Computed values

Calculations on a sheet of SnPtS2Se2 (+1% uniaxial strain in its plane, at right angles to a shortest lattice vector) with DFT (r2SCAN) yield a m<sub>h</sub>* (harmonic average over directions) of 0.417 m_0, a strain energy of 0.903 meV per atom and an in-plane uniaxial stress (+ tensile, − compressive) of 0.780 N/m.

Calculations on monoclinic GeO<sub>6</sub>PbSi in P2 with DFT (PBE) yield a m<sub>h</sub>* (harmonic average over directions) of 3.128 m_0.

With optB88-vdW, we obtain for monoclinic PtS<sub>2</sub>Se<sub>2</sub>Ti in P2/m (remark: doubtful: the gap is so narrow that the bands may be inverted) a m<sub>h</sub>* (harmonic average over directions) of 0.429 m_0.

With PBE+D3(BJ), we obtain for monoclinic As<sub>2</sub>Cd<sub>2</sub>O<sub>7</sub> in C2/m (fixed Zn<sub>2</sub>As<sub>2</sub>O<sub>7</sub> cell) a m<sub>h</sub>* (harmonic average over directions) of 1.505 m_0.